Mo3WSi4Ge4 (Immm) / DFT (r2SCAN) / mass density 8.505 g/cm3 / mean nearest-neighbour (NN) spacing 2.619 angstrom / lattice parameter a 4.623 angstrom / lattice parameter b 8.004 angstrom / unit cell dimension c 9.229 angstrom / mean separation ⟨d⟩ between molybdenum and its 10 closest neighbors 2.662 angstrom
Ag2CuSnSe4 (I-4), Fe substituting for Cu, 1 in 4 / r2SCAN+rVV10 / DOS near EF (about ±0.4 eV) 0.439 states/eV per atom / spin polarization near EF 3.79 % / total spin magnetic moment of the cell 4.304 μ_B / largest on-site spin moment 3.611 μ_B
ZrSrSe3 (Pnma, no. 62), (010) surface, 7.9 Å film / DFT-PBEsol / ionization energy 5.3 eV
La3P2 (R-3m), neutral P vacancy, 35-atom cell, P-rich / DFT-PBEsol / ΔEf 3.8 eV
GaCoSc2, film with its surfaces parallel to the (110) planes, about 9 Å thick, with Cu for the outermost Ga / DFT (r2SCAN) / work function 3.5 eV
CdPb4S5 (I4/m, no. 87), (100) surface, 9.2 Å film / hybrid DFT (HSE06) / mean nearest-neighbour (NN) spacing 2.686 angstrom / vertical distance between the film's topmost and bottommost nuclei 8.410 angstrom / minimum interatomic distance 2.595 angstrom
InCdSbS (R3m, no. 160), (11-20) surface, 8.8 Å film / TM (remark: doubtful: it includes the strain energy of another functional's geometry) / E_surf 0.3 J/m²
Ni6Sc2Si (P-3m1, no. 164), (0001) surface, 5.3 Å film / PET-OMat-S (machine-learned potential) / E_surf 1.5 J/m²